| compound | space group | case | functional | remark | result |
|---|---|---|---|---|---|
| NbCo2Ga | Fm-3m | (110) surface plane, 8.3-Å-thick slab | HSE | - | density of states within about 0.2 eV of the Fermi level 0.371 states/eV per atom; spin polarisation near the Fermi level 19.91 %; largest spin moment on one atom 1.642 μB |
| Al8PAs6Sb | Pmm2 | Se substituting for Sb, 1 in 4 | LDA | doubtful: it includes the strain energy of another functional's geometry | substitution energy -0.58 eV |
| AgCuIn2Te4 | I-42m | (100) surface, 9.5 Å film | LDA | - | ionization potential 5.02 eV |
| MoAs2 | Cmc2_1 | - | TM | - | density of states within about 0.4 eV of the Fermi level 0.258 states/eV per atom |
| MgPt2In | I4/mmm | - | PET-OMat-S (machine-learned potential) | without LO-TO splitting | highest zone-center phonon 270 cm-1 |
| Zr2FeSi2 | P4/mbm | (100) surface plane, 6.1-Å-thick slab | PBEsol+DMFT | - | largest lasting moment of a d shell in the paramagnet 0.271 μB; largest instantaneous moment of a d shell 1.742 μB; mass enhancement of the quasiparticles 1.142 |
| LaRuNiGa2 | P4/nmm | (100) surface plane, 8.7-Å-thick slab | r²SCAN | - | mean distance to the nearest neighbour 2.506 Å; distance between the film's outermost nuclei 6.967 Å; shortest distance between two atoms 2.307 Å |
| CsZnAs | P-6m2 | neutral Zn-site vacancy, simulation box of 36 atoms | GGA-PBEsol | - | calculated gap between filled and empty levels 0.000 eV |
| VRhSb | F-43m | (110) surface plane, 8.5-Å-thick slab | LDA | - | work function 4.48 eV |
| NbCrPt6 | P4/mmm | Fe substituting for Cr, 1 in 4 | GGA-PBEsol | - | density of states within about 0.4 eV of the Fermi level 0.837 states/eV per atom; spin polarisation near the Fermi level 24.90 %; net spin moment of the cell 15.19 μB; largest spin moment on one atom 3.364 μB |
| La2Y2Hf3 | Amm2 | - | PET-OMAD-S (machine-learned potential) | - | highest zone-centre vibration of the computed cell 137.4 cm⁻¹; energy of mixing from Y4Hf3 and La4Hf3 in the I4/mmm structure 54.63 meV/atom |
| InTaO4 | C2/m | (001) surface, 6.6 Å film | HSEsol | - | electron affinity 5.54 eV |